Relaxed structures from a DFT study of AlH3(N(CH3)3) adsorbed on Mo(110) precovered with 3.6 N(CH3)2 per nm²

They can include metastable forms and reference structures, such as a clean host or a free molecule. Learned potentials proposed many of the starting structures, and made any amorphous part.

A slab (AlC11H36Mo64N5), relaxed in rev-vdW-DF2 with the first 32 atoms held:
117
Lattice="10.9074 0 0 -3.6358 10.2836 0 0 0 25" pbc="T T F"
Mo 0 0 6
Mo 2.727 0 6
Mo 5.454 0 6
Mo 8.181 0 6
Mo -0.909 2.571 6
Mo 1.818 2.571 6
Mo 4.545 2.571 6
Mo 7.272 2.571 6
Mo -1.818 5.142 6
Mo 0.909 5.142 6
Mo 3.636 5.142 6
Mo 6.363 5.142 6
Mo -2.727 7.713 6
Mo 0 7.713 6
Mo 2.727 7.713 6
Mo 5.454 7.713 6
Mo 0.909 1.285 8.226
Mo 3.636 1.285 8.226
Mo 6.363 1.285 8.226
Mo 9.089 1.285 8.226
Mo 0 3.856 8.226
Mo 2.727 3.856 8.226
Mo 5.454 3.856 8.226
Mo 8.181 3.856 8.226
Mo -0.909 6.427 8.226
Mo 1.818 6.427 8.226
Mo 4.545 6.427 8.226
Mo 7.272 6.427 8.226
Mo -1.818 8.998 8.226
Mo 0.909 8.998 8.226
Mo 3.636 8.998 8.226
Mo 6.363 8.998 8.226
Mo 10.893 0.013 10.449
Mo 1.842 2.577 10.441
Mo -1.812 5.145 10.447
Mo 5.461 7.703 10.413
Mo 5.445 0.016 10.468
Mo 8.175 0.004 10.473
Mo -0.904 2.571 10.477
Mo 4.544 2.559 10.455
Mo 7.274 2.578 10.477
Mo 6.359 5.136 10.473
Mo 0.89 5.155 10.486
Mo 3.622 5.155 10.499
Mo -2.72 7.712 10.454
Mo 0.028 7.684 10.48
Mo 2.75 7.704 10.451
Mo -0.928 10.28 10.453
Mo 2.789 3.822 12.546
Mo -0.03 3.854 12.54
Mo 7.29 6.439 12.544
Mo 0.912 8.962 12.547
Mo 3.64 8.984 12.54
Mo 0.999 1.277 12.646
Mo 4.489 6.404 12.644
Mo -1.791 8.984 12.583
Mo 6.375 8.955 12.634
Mo 6.273 1.247 12.71
Mo 3.65 1.311 12.686
Mo 8.951 1.343 12.675
Mo 5.535 3.928 12.692
Mo 8.163 3.868 12.699
Mo -0.914 6.446 12.684
Mo 1.778 6.482 12.897
N 4.849 1.121 14.509
H 9.038 1.319 14.533
H 0.979 1.452 14.482
N 6.961 4.215 14.512
N 0.185 6.122 14.534
H 6.636 6.381 14.534
N 3.333 6.495 14.508
H 6.303 8.913 14.504
Al 10.507 0.312 14.561
H 0.562 3.981 14.598
H 1.468 9.279 14.681
H 3.651 8.612 14.791
H 2.943 4.439 14.908
H 4.67 3.159 15.066
H -0.299 8.095 15.126
H 7.108 2.22 15.242
C 0.109 4.817 15.197
C 7.008 5.526 15.167
C 1.244 10.178 15.296
C 3.3 5.351 15.42
C 3.573 7.66 15.358
C 4.444 2.164 15.464
H -0.932 4.56 15.468
C 7.256 3.25 15.588
H 8.016 5.765 15.556
C -0.13 7.11 15.577
H 3.354 2.108 15.668
H 4.299 5.129 15.843
H 0.286 10.016 15.829
H 8.306 3.348 15.927
H 4.533 7.54 15.9
H 6.3 5.564 16.025
H 0.711 4.798 16.129
H -1.057 6.825 16.118
H 2.767 7.796 16.109
H 2.055 10.217 16.058
H 2.618 5.553 16.271
H 0.683 7.176 16.331
H 4.969 2.036 16.432
H 6.611 3.45 16.467
H -1.909 9.851 16.522
N 10.643 0.278 16.602
H 7.749 8.578 16.569
H 1.098 1.898 16.69
H -0.626 2.352 16.799
H 5.415 9.186 16.803
H 8.571 0.621 16.863
C -2.868 9.558 16.971
C 0.125 1.615 17.113
C 5.695 10.177 17.178
H -2.766 9.502 18.068
H 0.185 1.594 18.215
H 5.758 10.155 18.28

A slab (AlC11H36Mo64N5), relaxed in rev-vdW-DF2 with the first 32 atoms held:
117
Lattice="10.9074 0 0 -3.6358 10.2836 0 0 0 25" pbc="T T F"
Mo 0 0 6
Mo 2.727 0 6
Mo 5.454 0 6
Mo 8.181 0 6
Mo -0.909 2.571 6
Mo 1.818 2.571 6
Mo 4.545 2.571 6
Mo 7.272 2.571 6
Mo -1.818 5.142 6
Mo 0.909 5.142 6
Mo 3.636 5.142 6
Mo 6.363 5.142 6
Mo -2.727 7.713 6
Mo 0 7.713 6
Mo 2.727 7.713 6
Mo 5.454 7.713 6
Mo 0.909 1.285 8.226
Mo 3.636 1.285 8.226
Mo 6.363 1.285 8.226
Mo 9.089 1.285 8.226
Mo 0 3.856 8.226
Mo 2.727 3.856 8.226
Mo 5.454 3.856 8.226
Mo 8.181 3.856 8.226
Mo -0.909 6.427 8.226
Mo 1.818 6.427 8.226
Mo 4.545 6.427 8.226
Mo 7.272 6.427 8.226
Mo -1.818 8.998 8.226
Mo 0.909 8.998 8.226
Mo 3.636 8.998 8.226
Mo 6.363 8.998 8.226
Mo 4.53 2.575 10.446
Mo 6.359 5.15 10.41
Mo 9.067 5.15 10.44
Mo 2.726 7.707 10.447
Mo -0.928 10.272 10.438
Mo 5.459 0.002 10.463
Mo 10.903 0.01 10.464
Mo -0.893 2.558 10.465
Mo 1.832 2.561 10.459
Mo 7.275 2.551 10.469
Mo 3.635 5.147 10.464
Mo 0.89 5.167 10.492
Mo -2.715 7.701 10.499
Mo 0.018 7.697 10.477
Mo 5.454 7.718 10.48
Mo 4.55 10.275 10.469
Mo 8.187 3.871 12.544
Mo 4.524 6.411 12.538
Mo -1.884 9.028 12.543
Mo 0.951 8.995 12.546
Mo 3.612 1.241 12.632
Mo 6.454 1.281 12.609
Mo -0.043 3.905 12.565
Mo 5.506 3.864 12.623
Mo 7.318 6.446 12.65
Mo 0.903 1.263 12.667
Mo 9.141 1.339 12.699
Mo 2.651 3.917 12.658
Mo 1.803 6.446 12.71
Mo 6.271 8.935 12.691
Mo 3.634 9.032 12.679
Mo -0.887 6.391 12.908
H 3.524 1.169 14.488
N -0.319 1.458 14.479
H 2.731 3.872 14.542
H 5.499 4.027 14.465
N 8.456 6.355 14.523
N 0.659 6.83 14.546
N 4.804 8.709 14.5
H 0.313 8.994 14.545
Al 4.179 2.833 14.561
H 5.149 6.56 14.558
H -0.58 3.586 14.655
H 8.165 4.24 14.815
H -2.102 8.421 14.906
H 7.066 9.7 15.048
H 8.215 0.44 15.162
C 4.746 7.41 15.175
C 0.736 8.156 15.169
C -0.32 2.688 15.261
H 0.968 4.864 15.267
C 0.058 0.406 15.439
C 8.232 5.191 15.383
C -2.442 7.507 15.426
H 3.726 7.164 15.529
H 1.768 8.403 15.473
C 4.457 9.697 15.539
H 1.148 0.422 15.638
C 0.894 5.884 15.646
H 0.662 2.863 15.745
H 7.46 7.716 15.842
H 7.271 5.295 15.928
H 3.403 9.573 15.858
H 9.809 2.656 16.055
H 9.039 5.071 16.133
H 5.422 7.393 16.06
H 0.1 8.214 16.076
H 1.848 6.12 16.165
H 6.551 2.716 16.313
H -1.761 7.327 16.282
H 10.447 0.557 16.407
H 5.787 1.108 16.388
H 0.088 5.952 16.405
H 5.085 9.552 16.442
N 4.449 2.735 16.588
H 5.193 4.713 16.663
H 3.416 0.9 16.802
C 5.781 2.118 16.82
H 2.415 2.358 17.039
H 3.438 4.558 16.957
C 3.398 1.91 17.233
C 4.42 4.107 17.153
H 5.99 2.065 17.903
H 4.606 4.072 18.24
H 3.574 1.859 18.321

A slab (AlC11H36Mo64N5), relaxed in rev-vdW-DF2 with the first 32 atoms held:
117
Lattice="10.9074 0 0 -3.6358 10.2836 0 0 0 25" pbc="T T F"
Mo 0 0 6
Mo 2.727 0 6
Mo 5.454 0 6
Mo 8.181 0 6
Mo -0.909 2.571 6
Mo 1.818 2.571 6
Mo 4.545 2.571 6
Mo 7.272 2.571 6
Mo -1.818 5.142 6
Mo 0.909 5.142 6
Mo 3.636 5.142 6
Mo 6.363 5.142 6
Mo -2.727 7.713 6
Mo 0 7.713 6
Mo 2.727 7.713 6
Mo 5.454 7.713 6
Mo 0.909 1.285 8.226
Mo 3.636 1.285 8.226
Mo 6.363 1.285 8.226
Mo 9.089 1.285 8.226
Mo 0 3.856 8.226
Mo 2.727 3.856 8.226
Mo 5.454 3.856 8.226
Mo 8.181 3.856 8.226
Mo -0.909 6.427 8.226
Mo 1.818 6.427 8.226
Mo 4.545 6.427 8.226
Mo 7.272 6.427 8.226
Mo -1.818 8.998 8.226
Mo 0.909 8.998 8.226
Mo 3.636 8.998 8.226
Mo 6.363 8.998 8.226
Mo -0.902 2.559 10.45
Mo 4.533 2.584 10.434
Mo 7.261 2.571 10.444
Mo 3.65 5.151 10.447
Mo 6.376 5.159 10.425
Mo -0.018 7.731 10.437
Mo -0.894 10.256 10.438
Mo 1.813 2.563 10.478
Mo -1.801 5.134 10.465
Mo 0.895 5.142 10.474
Mo 2.706 7.73 10.461
Mo 8.172 7.723 10.489
Mo 5.419 7.753 10.498
Mo -3.614 10.264 10.49
Mo 1.841 10.271 10.49
Mo 4.577 10.253 10.486
Mo 8.184 3.822 12.537
Mo 7.223 6.448 12.543
Mo 1.818 6.464 12.54
Mo 0.883 1.321 12.558
Mo 3.667 1.255 12.635
Mo 6.381 1.273 12.576
Mo 9.093 1.272 12.557
Mo 2.639 3.923 12.642
Mo 5.497 3.887 12.618
Mo 4.536 6.45 12.551
Mo -0.03 3.85 12.721
Mo -0.96 6.331 12.697
Mo -1.774 8.919 12.658
Mo 0.891 9.025 12.684
Mo 6.423 8.97 12.928
Mo 3.615 9.057 12.925
H 3.526 1.304 14.498
H 2.61 3.852 14.489
H 5.557 4.044 14.461
H 7.924 4.512 14.489
N -0.816 4.863 14.521
N 2.015 8.8 14.539
N -2.847 9.029 14.538
Al 4.148 2.946 14.563
H 2.237 6.66 14.626
N 5.026 9.191 14.597
H 0.731 0.881 14.814
H 9.182 0.997 14.788
H 7.96 6.952 14.97
C 8.84 4.418 15.142
H 4.801 7.132 15.07
H 5.626 0.528 15.165
C 1.791 7.517 15.199
H 1.155 5.073 15.274
C -2.6 10.23 15.34
C 8.721 0.162 15.366
H 0.718 7.345 15.377
C -2.586 7.888 15.428
H 8.916 3.383 15.53
H 2.108 0.035 15.589
C 0.147 4.853 15.632
H -1.503 7.771 15.633
C 4.955 8.1 15.579
C 1.79 9.81 15.573
H 7.73 0.504 15.699
H 0.74 9.786 15.932
H 8.566 5.08 15.994
H 0.172 3.849 16.106
H 2.311 7.452 16.18
H 5.886 8.029 16.167
H 9.361 0.039 16.261
H 4.128 8.264 16.292
H -3.176 10.212 16.289
H 4.884 5.181 16.39
H -0.149 5.58 16.419
H 7.814 8.016 16.408
H 3.113 4.981 16.481
H 2.445 9.624 16.451
N 4.226 3.181 16.611
H 6.34 3.239 16.618
H 2.164 2.75 16.799
C 4.071 4.634 16.886
H 5.634 1.648 17.028
H 3.251 1.36 17.076
C 3.115 2.434 17.25
C 5.53 2.731 17.16
H 4.106 4.812 17.975
H 5.589 2.974 18.235
H 3.096 2.635 18.335

A slab (AlC11H36Mo64N5), relaxed in rev-vdW-DF2 with the first 32 atoms held:
117
Lattice="10.9074 0 0 -3.6358 10.2836 0 0 0 30" pbc="T T F"
Mo 0 0 6
Mo 2.727 0 6
Mo 5.454 0 6
Mo 8.181 0 6
Mo -0.909 2.571 6
Mo 1.818 2.571 6
Mo 4.545 2.571 6
Mo 7.272 2.571 6
Mo -1.818 5.142 6
Mo 0.909 5.142 6
Mo 3.636 5.142 6
Mo 6.363 5.142 6
Mo -2.727 7.713 6
Mo 0 7.713 6
Mo 2.727 7.713 6
Mo 5.454 7.713 6
Mo 0.909 1.285 8.226
Mo 3.636 1.285 8.226
Mo 6.363 1.285 8.226
Mo 9.089 1.285 8.226
Mo 0 3.856 8.226
Mo 2.727 3.856 8.226
Mo 5.454 3.856 8.226
Mo 8.181 3.856 8.226
Mo -0.909 6.427 8.226
Mo 1.818 6.427 8.226
Mo 4.545 6.427 8.226
Mo 7.272 6.427 8.226
Mo -1.818 8.998 8.226
Mo 0.909 8.998 8.226
Mo 3.636 8.998 8.226
Mo 6.363 8.998 8.226
Mo -0.904 2.578 10.485
Mo 1.803 2.592 10.458
Mo 4.548 2.57 10.45
Mo 7.248 2.578 10.457
Mo -1.809 5.127 10.472
Mo 0.911 5.138 10.452
Mo 3.653 5.139 10.47
Mo 6.358 5.136 10.483
Mo -2.723 7.712 10.45
Mo -0.024 7.72 10.458
Mo 2.731 7.719 10.484
Mo 5.44 7.733 10.457
Mo -3.619 10.281 10.47
Mo -0.914 10.278 10.484
Mo 1.826 10.269 10.471
Mo 4.547 10.281 10.451
Mo 9.069 1.249 12.546
Mo 3.662 1.316 12.548
Mo 1.797 6.389 12.548
Mo 7.299 6.459 12.548
Mo 6.355 1.349 12.57
Mo 2.665 3.84 12.57
Mo -0.917 6.489 12.57
Mo 6.301 8.98 12.571
Mo 0.861 1.231 12.705
Mo -0.012 3.764 12.704
Mo 5.536 3.898 12.7
Mo 8.213 3.924 12.702
Mo 4.496 6.373 12.703
Mo 3.623 8.907 12.698
Mo -1.738 9.039 12.701
Mo 0.941 9.062 12.703
N -1.34 3.884 14.466
N 4.969 5.104 14.464
N 2.298 9.034 14.464
N -2.301 10.246 14.465
H 3.259 0.843 14.82
H 6.062 0.888 14.768
H 9.413 1.77 14.804
H 3.005 4.251 14.77
H -1.147 6.015 14.785
H 6.887 5.999 14.821
H 2.121 6.924 14.816
H 6.635 9.408 14.769
C 3.913 4.563 15.334
C -1.207 5.056 15.346
C -3.362 9.711 15.333
C 2.446 10.212 15.333
C 2.403 0.407 15.374
C 9.472 2.725 15.365
C 6.035 5.552 15.371
C 2.232 7.878 15.371
H 4.278 3.681 15.894
H -3.004 8.827 15.895
H 3.401 10.172 15.891
H -0.544 2.65 16.022
H 8.567 2.792 16.001
H 6.443 4.703 15.957
H -0.295 4.979 15.97
H 8.826 5.158 16.019
H 3.155 7.789 15.978
H -0.833 9.845 15.969
H 10.838 0.188 16.063
H 2.029 1.183 16.071
H 3.563 5.319 16.065
H 5.657 6.32 16.076
H 1.367 7.966 16.058
H 1.617 10.282 16.065
H 9.126 3.713 18.441
H 7.445 4.354 18.473
H 8.838 5.429 18.844
C 8.443 4.41 18.944
H 8.517 1.98 20.011
H 6.83 2.598 20.074
H 0.107 3.101 20.254
N 8.361 4.054 20.379
C 7.837 2.676 20.519
H 6.453 4.973 20.654
H -0.323 5.71 20.947
H 7.877 6.019 20.989
C 7.468 5.005 21.084
Al -0.655 4.156 21.209
H 7.787 2.414 21.583
H 7.423 4.737 22.147
H -0.972 3.702 22.716

A slab (C8H24Mo64N4), relaxed in rev-vdW-DF2 with the first 32 atoms held:
100
Lattice="10.9074 0 0 -3.6358 10.2836 0 0 0 25" pbc="T T F"
Mo 0 0 6
Mo 2.727 0 6
Mo 5.454 0 6
Mo 8.181 0 6
Mo -0.909 2.571 6
Mo 1.818 2.571 6
Mo 4.545 2.571 6
Mo 7.272 2.571 6
Mo -1.818 5.142 6
Mo 0.909 5.142 6
Mo 3.636 5.142 6
Mo 6.363 5.142 6
Mo -2.727 7.713 6
Mo 0 7.713 6
Mo 2.727 7.713 6
Mo 5.454 7.713 6
Mo 0.909 1.285 8.226
Mo 3.636 1.285 8.226
Mo 6.363 1.285 8.226
Mo 9.089 1.285 8.226
Mo 0 3.856 8.226
Mo 2.727 3.856 8.226
Mo 5.454 3.856 8.226
Mo 8.181 3.856 8.226
Mo -0.909 6.427 8.226
Mo 1.818 6.427 8.226
Mo 4.545 6.427 8.226
Mo 7.272 6.427 8.226
Mo -1.818 8.998 8.226
Mo 0.909 8.998 8.226
Mo 3.636 8.998 8.226
Mo 6.363 8.998 8.226
Mo -2.713 7.709 10.448
Mo 2.754 7.702 10.445
Mo 5.47 7.719 10.43
Mo -0.921 10.279 10.449
Mo 0.001 0.004 10.462
Mo 5.441 0.015 10.476
Mo 8.172 0.023 10.466
Mo 1.828 2.564 10.451
Mo 4.545 2.562 10.457
Mo 7.264 2.584 10.47
Mo 9.987 2.569 10.458
Mo -1.815 5.149 10.456
Mo 6.361 5.14 10.477
Mo 0.891 5.15 10.479
Mo 3.626 5.157 10.495
Mo 0.028 7.682 10.484
Mo 2.795 3.811 12.548
Mo 0.918 8.959 12.548
Mo 3.673 8.987 12.549
Mo 0.938 1.257 12.592
Mo 9.03 1.284 12.597
Mo -0.017 3.824 12.554
Mo 7.265 6.482 12.56
Mo -1.82 9.012 12.585
Mo 6.378 9.012 12.576
Mo 6.295 1.232 12.685
Mo 3.606 1.316 12.686
Mo 8.188 3.824 12.658
Mo 5.536 3.918 12.689
Mo -0.912 6.439 12.675
Mo 4.507 6.406 12.665
Mo 1.782 6.487 12.892
N 4.842 1.13 14.464
N 7.026 4.098 14.471
N 0.202 6.113 14.508
N 3.347 6.546 14.505
H 0.594 3.966 14.578
H 6.698 6.25 14.59
H 1.421 9.276 14.641
H 3.63 8.684 14.751
H 4.732 3.175 15.04
H 2.992 4.494 14.951
H 7.223 2.06 15.092
H -0.318 8.081 15.107
C 0.146 4.808 15.177
C 7.077 5.376 15.188
C 3.593 7.735 15.331
C 1.199 10.182 15.25
C 4.485 2.182 15.436
C 3.335 5.419 15.444
C 7.397 3.076 15.477
H -0.884 4.546 15.473
H 8.088 5.605 15.569
C -0.12 7.101 15.554
H 3.402 2.152 15.666
H 8.467 3.151 15.746
H 0.23 10.041 15.764
H 4.337 5.225 15.869
H 4.568 7.657 15.851
H 2.002 10.199 16.017
H 0.768 4.792 16.093
H 6.387 5.371 16.059
H -1.028 6.8 16.111
H 2.802 7.87 16.094
H 2.653 5.63 16.291
H 0.705 7.189 16.29
H 5.031 2.031 16.386
H 6.814 3.221 16.407
